Computed values

GW (G0W0@r2SCAN) gives SrAu2SiSSe3 in P1, no. 1 a calculated smallest direct gap of 2.667 eV.